Simulation summary

Au1 Pd4 Zn5 [P4/mmm] by r2SCAN => density of electronic states g(E) within roughly 0.4 eV on either side of the Fermi level 0.262 states/eV per atom
C5 Nb1 Si3 Ta1 [P3m1] by HSE03 => density of electronic states g(E) within roughly 0.4 eV on either side of the Fermi level 0.266 states/eV per atom
Co1 Mn1 Ni3 Pd3 [P4mm], Mg incorporated on the Mn sublattice (Mg_Mn), on 1 of 4 sublattice sites by r2SCAN => density of electronic states g(E) within roughly 0.4 eV on either side of the Fermi level 0.770 states/eV per atom, spin polarization P close to the Fermi level -57.99 %, net μ_spin per cell 31.52 Bohr magnetons, maximum atom-resolved spin moment 3.851 Bohr magnetons
La2CoNiN [P4/mmm] by r2SCAN => density of electronic states g(E) within roughly 0.4 eV on either side of the Fermi level 0.601 states/eV per atom
Au3 Ba4 Zn1 [Pmm2] by HSE12s => density of electronic states g(E) within roughly 0.4 eV on either side of the Fermi level 0.664 states/eV per atom
B1 Co4 La1 [P6/mmm] by r2SCAN => density of electronic states g(E) within roughly 0.4 eV on either side of the Fermi level 0.889 states/eV per atom, spin polarization P close to the Fermi level -59.06 %, maximum atom-resolved spin moment 1.965 Bohr magnetons
Ag1 Ca2 Ge3 Zn4 [P-4m2], neutral Ge vacancy (V_Ge) (5-fold site), 30 atoms/cell by HSE03 => density of electronic states g(E) within roughly 0.4 eV on either side of the Fermi level 0.219 states/eV per atom
Ni2Ge [P-62m], neutral Ni vacancy (12-fold site), 27-atom cell by HSE06 => density of electronic states g(E) within roughly 0.4 eV on either side of the Fermi level 0.259 states/eV per atom
Ag1 Cu7 [Cmmm], neutral Ag on the Cu site (Ag_Cu) (site 2 of 3), 32 atoms/cell by HSE06 => density of electronic states g(E) within roughly 0.4 eV on either side of the Fermi level 0.218 states/eV per atom
Co1 Si1 V1 [Pnma] by TASK => density of electronic states g(E) within roughly 0.4 eV on either side of the Fermi level 0.570 states/eV per atom
Ni4 P2 Sr1 [P4_2/mnm] by HSE06 => density of electronic states g(E) within roughly 0.4 eV on either side of the Fermi level 0.486 states/eV per atom
Ir1 Si1 Y1 [Pnma], Hf incorporated on the Y sublattice (Hf_Y), doped with 25% hafnium by optB88-vdW => density of electronic states g(E) within roughly 0.4 eV on either side of the Fermi level 0.440 states/eV per atom
Ag12 Ga3 Sn1 [P4/mmm] by HSE12s (remark: doubtful: the k-mesh, or the interpolation on it, may be too coarse) => density of electronic states g(E) within roughly 0.4 eV on either side of the Fermi level 0.305 states/eV per atom
CsCl-type VRu, In incorporated on the vanadium sublattice (In_V), on 1 of 16 sublattice sites by PBEsol => density of electronic states g(E) within roughly 0.4 eV on either side of the Fermi level 1.421 states/eV per atom
B1 Pt4 U1 [P6/mmm], Cu incorporated on the Pt sublattice (Cu_Pt) (next to 2 B), doped with 12.5% copper by HSE06 => density of electronic states g(E) within roughly 0.4 eV on either side of the Fermi level 0.342 states/eV per atom, spin polarization P close to the Fermi level 8.56 %, net μ_spin per cell 4.388 Bohr magnetons, maximum atom-resolved spin moment 2.079 Bohr magnetons
As2 Pt2 Sr1 [P2_1/c] by LDA => density of electronic states g(E) within roughly 0.4 eV on either side of the Fermi level 0.467 states/eV per atom
Sc4PdNi2Cu [R-3m], Cd substituting for Pd, 1 in 4 by HSE12s => density of electronic states g(E) within roughly 0.4 eV on either side of the Fermi level 0.536 states/eV per atom
Nb2C [P-3m1] by PBEsol => density of electronic states g(E) within roughly 0.4 eV on either side of the Fermi level 0.509 states/eV per atom
Mo2 W5 [R-3m], neutral W on the Mo site (W_Mo), 28 atoms/cell by PBEsol => density of electronic states g(E) within roughly 0.4 eV on either side of the Fermi level 0.523 states/eV per atom
Al1 B8 Ta3 [P6/mmm], neutral Al vacancy (V_Al), 48 atoms/cell by r2SCAN => density of electronic states g(E) within roughly 0.4 eV on either side of the Fermi level 0.221 states/eV per atom
B3 Ni5 [Fmmm] by LDA => density of electronic states g(E) within roughly 0.4 eV on either side of the Fermi level 0.497 states/eV per atom
Cu1 In2 Pd9 [P4/mmm], neutral In on the Pd site (In_Pd) (site 1 of 4), 24 atoms/cell by WC => density of electronic states g(E) within roughly 0.4 eV on either side of the Fermi level 0.744 states/eV per atom
Heusler FeCo2Ge, Cr incorporated on the Co sublattice (Cr_Co), on 1 of 16 sublattice sites by r2SCAN (remark: doubtful) => density of electronic states g(E) within roughly 0.4 eV on either side of the Fermi level 0.247 states/eV per atom, spin polarization P close to the Fermi level 44.59 %, net μ_spin per cell 45 Bohr magnetons, maximum atom-resolved spin moment 3.144 Bohr magnetons
yttrium iridate [Fd-3m], Sb incorporated on the Ir sublattice (Sb_Ir), on 1 of 8 sublattice sites by optB88-vdW => density of electronic states g(E) within roughly 0.4 eV on either side of the Fermi level 0.380 states/eV per atom